Computed values

rev-vdW-DF2 predicts that WTaSe3Te (P3m1) has an atomic volume of 23.0 Å3/atom.